Al substituting for Co at the coincidence interface of Si-terminated CoSi2(111) with bcc Ta(110), substituting for Co 1.5 Å from the interface plane, one solute atom per 1.22 nm², matched at 5:8 surface cells, rotated by 24.7°, Ta strained by 0.5% and -1.5% by r²SCAN (remark: not checked against measurements; an idealized interface, with no sites tried inside the Ta) → segregation energy from a substitutional site in bulk CoSi2 (negative if bound) -0.22 eV
Cu substituting for Co at the Σ9 (221)[1-10] symmetric tilt grain boundary in fluorite CoSi2, one solute atom per 1.27 nm² by r²SCAN (remark: not checked against measurements) → segregation energy from a substitutional site in bulk CoSi2 (negative if bound) (most stable site) -0.05 eV
S substituting for Co at the coincidence interface of Si-terminated CoSi2(111) with N-terminated wurtzite AlN(000-1), substituting for Co 1.4 Å from the interface plane, one solute atom per 1.10 nm², matched at 9:13 surface cells, rotated by 13.9°, AlN strained by 0.7% and 0.7% by r²SCAN (remark: not checked against measurements; an idealized interface, with no sites tried inside the AlN; the solute relaxes over 1 Å off that site) → segregation energy from a substitutional site in bulk CoSi2 (negative if bound) -0.70 eV
Sn_Si at the CoSi2(111)/β-Si3N4(0001) coincidence interface (Si-terminated CoSi2), solute replacing Si, d = 0.7 Å from the interface plane, solute density 1/0.49 nm⁻², coincidence cell 4:1, twist 0°, ε(Si3N4) = -1.2%, -1.2% by r²SCAN (remark: not checked against measurements; an idealized interface, with no sites tried inside the Si3N4; depends on the coverage, as the cell is narrow) → segregation energy from a substitutional site in bulk CoSi2 (negative if bound) -0.19 eV
Mo substituting for Si at the coincidence interface of Si-terminated CoSi2(111) with N-terminated WC-type TaN(0001), one solute atom per 0.86 nm², matched at 7:12 surface cells, rotated by 10.9°, TaN strained by -2.2% and -2.2% by PBEsol (remark: not checked against measurements; an idealized interface, with no sites tried inside the TaN; a lower structure may exist; the clean interface may be only metastable) → segregation energy from a substitutional site in bulk CoSi2 (negative if bound) (most stable site) -0.82 eV